First-principles data

- Th$_2$P$_2$Se (P$\bar{3}$m1): DFT (PBEsol) (remark: without LO-TO splitting) highest phonon wavenumber at q = 0 (without LO–TO splitting) 262 1/cm
- thallium hexafluoroarsenate (TlAsF$_6$) (R$\bar{3}$): DFT (PBEsol) (remark: without LO-TO splitting) highest phonon wavenumber at q = 0 (without LO–TO splitting) 642 1/cm